First-principles data

BLYP gives Pb5SSe3Te (100) (I4mm, No. 107) (6.5 Å film) an E_vac − E_CBM of 3.7 eV.
r²SCAN gives a neutral palladium vacancy in CaPd2Ga3 (P6/mmm, No. 191) (36-atom cell) an average outward relaxation of the first-neighbor shell around the defect of -0.047 Å and a maximum host-atom displacement of 0.104 Å.
GGA-PBEsol predicts that a freestanding sheet of Pd2GeO6 has an E_vac − E_CBM of 6.2 eV.
TM gives cubic Laves phase YbCo2 (remark: 4f moments left out) a DOS within ~0.4 eV of EF of 1.056 states/eV per atom, a DOS spin polarization near EF of -64.44 % and a largest local spin magnetic moment μ_spin of 1.464 μB.
r²SCAN+rVV10 predicts that substitutional lead on the aluminum site (6-fold site) in Y3Ag2Al7 (C2/m, No. 12) (1 in 21) has a DOS within ~0.4 eV of EF of 0.318 states/eV per atom.
PET-OMat-S (machine-learned potential) gives a neutral germanium-on-silver antisite defect in Y2AgGe2 (P4/mbm, No. 127) (30-atom cell, from the pure elements) an energy of formation of -0.2 eV.
GGA-PBEsol predicts that a neutral palladium vacancy in Ba2Pd6BSb (C2/m, No. 12) (30-atom cell, from the pure elements) has an energy of formation of 1.1 eV.
r²SCAN gives Mo2RuCu (P4mm, No. 99) a DOS within ~0.4 eV of EF of 0.901 states/eV per atom.
rVV10 gives a sheet of MgCd2Cl6 (C2/m) (1 layer) a cleavage energy Ecl of 0.2 J m⁻².
HISS+SOC predicts that the (100) surface of perovskite SrHfS3 (Pnma) (10.6 Å film) has a theoretical minimum direct energy gap of 2.932 eV.
HSE predicts that Zn4STe3 (P3m1, No. 156) has a theoretical maximum gap around the Fermi energy of 1.386 eV and a theoretical gap between the highest occupied and lowest unoccupied levels of 1.386 eV.
r²SCAN+SOC gives substitutional zinc on the indium site (site 1 of 2) in TaPt12In3 (P4/mmm, No. 123) (1 in 6) (remark: doubtful: it includes the strain energy of another functional's geometry) an energy of substitution of 0.4 eV.
r²SCAN+SOC gives Ta8Nb2C5 (P-1, No. 2) a DOS within ~0.4 eV of EF of 0.248 states/eV per atom.
HSE gives GaAl2As2Sb (010) (Imm2, No. 44) (12.4 Å film) a surface energy γ of 0.8 J m⁻².
r²SCAN gives a neutral nickel vacancy in Nb3Ni (Pm-3n, No. 223) (32-atom cell) a DOS within ~0.4 eV of EF of 1.096 states/eV per atom.
PET-MAD-S 1.6 (machine-learned potential) gives InZr5N4 (C2/m, No. 12) a bulk modulus K of 154 GPa.
HISS gives Cu4Al3 (11-20) (R3m, No. 160) (4.1 Å film) (remark: doubtful) a DOS within ~0.2 eV of EF of 0.272 states/eV per atom.
LDA (VWN) predicts that HfZr2 (10-10) (P6/mmm, No. 191) (8.6 Å film) (remark: doubtful: it includes the strain energy of another functional's geometry) has a surface energy γ of 2.2 J m⁻².
r²SCAN predicts that substitutional bromine on the oxygen site (site 3 of 4) in Ba4Zr3O10 (I4/mmm, No. 139) (1 in 20) has a unit-cell parameter a of 4.226 Å, a lattice parameter c of 31.34 Å, a mean separation between the doped site and its nearest neighbour (NN) of 2.880 Å and a relative variation of the volume per atom of 4.638 %.
r²SCAN gives a neutral palladium-on-platinum antisite defect in PtPdGe4 (R-3m, No. 166) (24-atom cell, from the pure elements) an energy of formation of 0.4 eV.
SevenNet-l3i5 (machine-learned potential) predicts that the (110) surface of Ni3AgAl4 (P4/mmm) (10.2 Å film) has a surface energy γ of 1.4 J m⁻².
r²SCAN+SOC predicts that Sc4C2SbTe (11-20) (P-6m2, No. 187) (3.4 Å film) (remark: doubtful: it includes the strain energy of another functional's geometry) has a surface energy γ of 0.9 J m⁻².
GGA-PBEsol predicts that La2ZnCrO6 (11-20) (R-3, No. 148) (8.3 Å film) has a surface energy γ of 1.0 J m⁻².
HSE gives FeRh4Si2 (0001) (R-3m, No. 166) (13.3 Å film) (remark: doubtful: it includes the strain energy of another functional's geometry) a surface energy γ of 1.8 J m⁻².